Computed values

rev-vdW-DF2 run on subsurface nitrogen occupying an interstitial position in Cu(110), 1.8 nitrogen atoms per nm², in the most stable of the sites lying up to 2.15 Å under the surface (remark: a host atom moved far off its site) finished: signed vertical distance of N above the clean slab's top atoms = -0.38 Å, nearest N–Cu separation = 1.87 Å, Bader net atomic charge Q(N) = -1.02 e
rev-vdW-DF2 run on saddle-point configuration for an inward N hop at the Si-terminated NbSi2(10-12) surface, Γ_N = 9.8 nm⁻² (10 atoms per cell), only the most weakly bound adatom displaced, between the most stable site 0–2.15 Å deep and the most stable site 2.15–4.3 Å deep (remark: the layer reconstructs the surface, and other reconstructions may be lower) finished: signed vertical distance of N above the clean slab's top atoms = -1.62 Å, nearest N–Si separation = 1.75 Å, nearest N–Nb separation = 2.07 Å, nearest-neighbor N–N distance between this atom and the rest of the layer = 2.64 Å, Bader net atomic charge Q(N) = -1.93 e
rev-vdW-DF2 run on the transition state for diffusion of N into the Si/Ti-terminated Ti5Si3(0001) surface, the most weakly bound atom of an adsorbed layer of 4.2 N atoms/nm² (2 per cell), with the others left on the surface, between its most stable site up to 2.15 Å deep and that 2.15 to 4.3 Å deep finished: signed vertical distance of N above the clean slab's top atoms = -2.54 Å, nearest N–Ti separation = 1.88 Å, nearest-neighbor N–N distance between this atom and the rest of the layer = 3.27 Å, Bader net atomic charge Q(N) = -1.46 e
rev-vdW-DF2 run on interstitial nitrogen in the subsurface region of stepped Rh(211), 5.6 N/nm² adlayer (4 per cell), weakest-bound atom placed in its most stable position 2.15 to 4.3 Å beneath the surface, all others adsorbed finished: signed vertical distance of N above the clean slab's top atoms = -3.72 Å, nearest N–Rh separation = 1.99 Å, nearest-neighbor N–N distance between this atom and the rest of the layer = 4.64 Å, Bader net atomic charge Q(N) = -0.83 e
rev-vdW-DF2 run on subsurface interstitial N under the Al-terminated Al3Ti(110) surface, the most weakly bound atom of an adsorbed layer of 5.7 N atoms/nm² (4 per cell), with the others left on the surface, most stable site 2.15 to 5 Å deep finished: signed vertical distance of N above the clean slab's top atoms = -2.66 Å, nearest N–Al separation = 1.96 Å, nearest N–Ti separation = 2.00 Å, nearest-neighbor N–N distance between this atom and the rest of the layer = 2.78 Å, Bader net atomic charge Q(N) = -2.25 e
rev-vdW-DF2 run on transition state for N diffusion into Al/Ni-terminated NiAl(110), θ_N = 5.7 nm⁻² (4 atoms/cell), least-bound adatom between its lowest on-surface minimum and its lowest subsurface minimum at depth ≤ 2.15 Å, rest of the adlayer still adsorbed finished: signed vertical distance of N above the clean slab's top atoms = -1.00 Å, nearest N–Ni separation = 1.86 Å, nearest N–Al separation = 1.89 Å, nearest-neighbor N–N distance between this atom and the rest of the layer = 2.95 Å, Bader net atomic charge Q(N) = -1.79 e